Computed values

Crystal & Space group & Theory & Result \\
\hline
CaPTe3 & P21/c & r2SCAN + SOC & valence-band spin splitting Δ$_{v}$ 0.00 meV; k-linear spin-splitting coefficient of the valence band 0.00 eV Å; spin-splitting energy ΔE (CB) 0.00 meV; spin-splitting parameter α of the conduction band 0.00 eV Å \\
K$_{2}$NaSnAs$_{2}$ & Ibam & r2SCAN+rVV10 & reflectivity at 450 nm 30 %; reflectivity at 550 nm 25 %; reflectivity at 633 nm 37 %; reflectivity at 650 nm 37 % \\